beta-Si3N4, antisite Si on the N sublattice (SiN), charge +1, C3 symmetry | r2SCAN meta-GGA | bond length Si-N (at the defect) 1.936 Å | net spin moment 0 μB
clean (111) surface of iridium, Si atom (in C4H10NSi; bonded to N, and to 3 Ir of the surface) of reacted SiH3(NEt2) (split into C4H10NSi (on Ir) and 3 × H (on Ir)), coverage 0.98 per nm² | r²SCAN+rVV10 (remark: other products may be lower) | bond length Si-N 1.69 Å | shortest bond length Si-Ir (to the surface) 2.29 Å | longest bond length Si-Ir (to the surface) 2.36 Å | height above the adsorbate-free surface's top heavy atom 1.8 Å